Calculated properties

At the r²SCAN level, Cu₂FeNi₉ (space group P4/mmm) shows a zz component of the Fe electric-field-gradient tensor in its principal axis system of -0.45 ×10²¹ V/m², an asymmetry parameter η of the Fe EFG tensor of 0.00, a zz component of the Cu electric-field-gradient tensor in its principal axis system of 0.27 ×10²¹ V/m², an asymmetry parameter η of the Cu EFG tensor of 0.00, a modulus of the copper nuclear quadrupole coupling e²Qq/h of 1.42 MHz and a frequency of the uppermost Cu NQR line of 0.712 MHz.
At the r²SCAN+rVV10 level, Ba₂FeS₃ (space group Pnma) shows a zz component of the Fe electric-field-gradient tensor in its principal axis system of -12.5 ×10²¹ V/m² and an asymmetry parameter η of the Fe EFG tensor of 0.18.
At the r²SCAN level, BaTl₃ (space group Cmcm) shows a zz component of the Ba electric-field-gradient tensor in its principal axis system of 1.07 ×10²¹ V/m², an asymmetry parameter η of the Ba EFG tensor of 0.72, a modulus of the barium nuclear quadrupole coupling e²Qq/h of 6.11 MHz and a frequency of the uppermost Ba NQR line of 3.31 MHz.
According to r²SCAN, RbEuO2 (space group R-3m) has a zz component of the Rb electric-field-gradient tensor in its principal axis system of -10.9 ×10²¹ V/m², an asymmetry parameter η of the Rb EFG tensor of 0.00, a modulus of the rubidium nuclear quadrupole coupling e²Qq/h of 35.3 MHz, a frequency of the uppermost Rb NQR line of 17.6 MHz, a zz component of the O electric-field-gradient tensor in its principal axis system of 1.43 ×10²¹ V/m² and an asymmetry parameter η of the O EFG tensor of 0.00.
According to r²SCAN, Ti3VZn4 (space group Pmmm) has a zz component of the V electric-field-gradient tensor in its principal axis system of 1.12 ×10²¹ V/m², an asymmetry parameter η of the V EFG tensor of 0.15, a modulus of the vanadium nuclear quadrupole coupling e²Qq/h of 1.40 MHz and a frequency of the uppermost V NQR line of 0.300 MHz.
According to r²SCAN, Au₂Ga₂SrY (space group P3̄m1) has a zz component of the Sr electric-field-gradient tensor in its principal axis system of -3.66 ×10²¹ V/m², an asymmetry parameter η of the Sr EFG tensor of 0.00, a modulus of the strontium nuclear quadrupole coupling e²Qq/h of 27.0 MHz, a frequency of the uppermost Sr NQR line of 4.49 MHz, a zz component of the Y electric-field-gradient tensor in its principal axis system of 2.87 ×10²¹ V/m² and an asymmetry parameter η of the Y EFG tensor of 0.00.
At the r²SCAN+U+rVV10 level, copper(II) tetrachloroaluminate (CuAl₂Cl₈) (space group P2₁/c) shows a zz component of the Cu electric-field-gradient tensor in its principal axis system of -15.9 ×10²¹ V/m², an asymmetry parameter η of the Cu EFG tensor of 0.00, a modulus of the copper nuclear quadrupole coupling e²Qq/h of 84.4 MHz, a frequency of the uppermost Cu NQR line of 42.2 MHz, a zz component of the Al electric-field-gradient tensor in its principal axis system of 2.43 ×10²¹ V/m² and an asymmetry parameter η of the Al EFG tensor of 0.89.
According to r²SCAN+rVV10, Au₂K₂P₂Se₆ (space group C2/m) has a zz component of the K electric-field-gradient tensor in its principal axis system of 0.187 ×10²¹ V/m², an asymmetry parameter η of the K EFG tensor of 0.76, a modulus of the potassium nuclear quadrupole coupling e²Qq/h of 0.273 MHz, a frequency of the uppermost K NQR line of 0.149 MHz, a zz component of the P electric-field-gradient tensor in its principal axis system of -1.44 ×10²¹ V/m² and an asymmetry parameter η of the P EFG tensor of 0.00.
According to r²SCAN, GaTi₂V (space group P4/mmm) has a zz component of the Ti electric-field-gradient tensor in its principal axis system of -0.61 ×10²¹ V/m², an asymmetry parameter η of the Ti EFG tensor of 0.00, a modulus of the titanium nuclear quadrupole coupling e²Qq/h of 3.65 MHz, a frequency of the uppermost Ti NQR line of 0.783 MHz, a zz component of the V electric-field-gradient tensor in its principal axis system of 3.25 ×10²¹ V/m² and an asymmetry parameter η of the V EFG tensor of 0.00.
At the r²SCAN+rVV10 level, Cs2Li2PbBr6 (space group C2/m) shows a zz component of the Cs electric-field-gradient tensor in its principal axis system of -1.36 ×10²¹ V/m², an asymmetry parameter η of the Cs EFG tensor of 0.33, a modulus of the cesium nuclear quadrupole coupling e²Qq/h of 0.113 MHz, a frequency of the uppermost Cs NQR line of 0.024 MHz, a zz component of the Li electric-field-gradient tensor in its principal axis system of 0.23 ×10²¹ V/m² and an asymmetry parameter η of the Li EFG tensor of 0.04.
At the r²SCAN+rVV10 level, Br₃Cl₄Cs₃Ge₂ (space group Imm2) shows a zz component of the Ge electric-field-gradient tensor in its principal axis system of -3.64 ×10²¹ V/m², an asymmetry parameter η of the Ge EFG tensor of 0.51, a modulus of the germanium nuclear quadrupole coupling e²Qq/h of 17.3 MHz and a frequency of the uppermost Ge NQR line of 2.82 MHz.
According to r²SCAN, CuPd₂Sr₂ (space group C2/c) has a zz component of the Sr electric-field-gradient tensor in its principal axis system of 6.05 ×10²¹ V/m², an asymmetry parameter η of the Sr EFG tensor of 0.60, a modulus of the strontium nuclear quadrupole coupling e²Qq/h of 44.6 MHz, a frequency of the uppermost Sr NQR line of 7.22 MHz, a zz component of the Pd electric-field-gradient tensor in its principal axis system of 12.3 ×10²¹ V/m² and an asymmetry parameter η of the Pd EFG tensor of 0.92.
At the r²SCAN level, FeCo3 (space group P21/m) shows a zz component of the Fe electric-field-gradient tensor in its principal axis system of 0.92 ×10²¹ V/m² and an asymmetry parameter η of the Fe EFG tensor of 0.71.
According to r²SCAN, Fe₃IrRh (space group Cmcm) has a zz component of the Rh electric-field-gradient tensor in its principal axis system of 1.43 ×10²¹ V/m² and an asymmetry parameter η of the Rh EFG tensor of 0.01.
At the r²SCAN level, AgBa₄In₂ (space group I4/mmm) shows a zz component of the In electric-field-gradient tensor in its principal axis system of -8.91 ×10²¹ V/m², an asymmetry parameter η of the In EFG tensor of 0.88, a modulus of the indium nuclear quadrupole coupling e²Qq/h of 166 MHz and a frequency of the uppermost In NQR line of 25.9 MHz.
At the r²SCAN+rVV10 level, Bi₃LaS₆ (space group P2₁/m) shows a zz component of the La electric-field-gradient tensor in its principal axis system of -4.51 ×10²¹ V/m², an asymmetry parameter η of the La EFG tensor of 0.67, a modulus of the lanthanum nuclear quadrupole coupling e²Qq/h of 22.5 MHz and a frequency of the uppermost La NQR line of 4.59 MHz.
At the r²SCAN level, Ag₂HfPd₅ (space group I4/mmm) shows a zz component of the Hf electric-field-gradient tensor in its principal axis system of -1.98 ×10²¹ V/m², an asymmetry parameter η of the Hf EFG tensor of 0.00, a modulus of the hafnium nuclear quadrupole coupling e²Qq/h of 161 MHz, a frequency of the uppermost Hf NQR line of 34.6 MHz, a zz component of the Ag electric-field-gradient tensor in its principal axis system of -0.75 ×10²¹ V/m² and an asymmetry parameter η of the Ag EFG tensor of 0.00.
According to r²SCAN, sodium tetrathiostannate (Na₄SnS₄) (space group P4̄2₁c) has a zz component of the Na electric-field-gradient tensor in its principal axis system of -0.83 ×10²¹ V/m², an asymmetry parameter η of the Na EFG tensor of 0.52, a modulus of the sodium nuclear quadrupole coupling e²Qq/h of 2.08 MHz, a frequency of the uppermost Na NQR line of 1.09 MHz, a zz component of the Sn electric-field-gradient tensor in its principal axis system of 2.97 ×10²¹ V/m² and an asymmetry parameter η of the Sn EFG tensor of 0.00.
According to r²SCAN, MgRh₄Si₃Y₂ (space group P4̄m2) has a zz component of the Y electric-field-gradient tensor in its principal axis system of 3.61 ×10²¹ V/m², an asymmetry parameter η of the Y EFG tensor of 0.18, a zz component of the Mg electric-field-gradient tensor in its principal axis system of 0.29 ×10²¹ V/m², an asymmetry parameter η of the Mg EFG tensor of 0.00, a modulus of the magnesium nuclear quadrupole coupling e²Qq/h of 1.39 MHz and a frequency of the uppermost Mg NQR line of 0.418 MHz.
According to r²SCAN+rVV10, AgCaLaSeTe₂ (space group Cmcm) has a zz component of the La electric-field-gradient tensor in its principal axis system of -1.48 ×10²¹ V/m², an asymmetry parameter η of the La EFG tensor of 0.92, a modulus of the lanthanum nuclear quadrupole coupling e²Qq/h of 7.36 MHz, a frequency of the uppermost La NQR line of 1.43 MHz, a zz component of the Te electric-field-gradient tensor in its principal axis system of 16.7 ×10²¹ V/m² and an asymmetry parameter η of the Te EFG tensor of 0.13.
At the r²SCAN level, CsH₄KZn (space group Cmcm) shows a zz component of the Cs electric-field-gradient tensor in its principal axis system of -9.90 ×10²¹ V/m², an asymmetry parameter η of the Cs EFG tensor of 0.27, a modulus of the cesium nuclear quadrupole coupling e²Qq/h of 0.821 MHz, a frequency of the uppermost Cs NQR line of 0.175 MHz, a zz component of the K electric-field-gradient tensor in its principal axis system of 3.21 ×10²¹ V/m² and an asymmetry parameter η of the K EFG tensor of 0.18.
According to r²SCAN, BPtRh₂Y (space group P4/mmm) has a zz component of the Y electric-field-gradient tensor in its principal axis system of 0.71 ×10²¹ V/m², an asymmetry parameter η of the Y EFG tensor of 0.00, a zz component of the Rh electric-field-gradient tensor in its principal axis system of 3.29 ×10²¹ V/m², an asymmetry parameter η of the Rh EFG tensor of 0.26 and a zz component of the B electric-field-gradient tensor in its principal axis system of 0.00 ×10²¹ V/m².
According to r²SCAN, C₄I₂K₂N₄Pt (space group P2₁/c) has a zz component of the K electric-field-gradient tensor in its principal axis system of 1.26 ×10²¹ V/m², an asymmetry parameter η of the K EFG tensor of 0.87, a modulus of the potassium nuclear quadrupole coupling e²Qq/h of 1.84 MHz, a frequency of the uppermost K NQR line of 1.03 MHz, a zz component of the I electric-field-gradient tensor in its principal axis system of 102 ×10²¹ V/m² and an asymmetry parameter η of the I EFG tensor of 0.11.
According to r²SCAN, AgBaGaMg₂ (space group I4mm) has a zz component of the Ba electric-field-gradient tensor in its principal axis system of 6.38 ×10²¹ V/m², an asymmetry parameter η of the Ba EFG tensor of 0.00, a modulus of the barium nuclear quadrupole coupling e²Qq/h of 36.4 MHz, a frequency of the uppermost Ba NQR line of 18.2 MHz, a zz component of the Mg electric-field-gradient tensor in its principal axis system of -1.17 ×10²¹ V/m² and an asymmetry parameter η of the Mg EFG tensor of 0.46.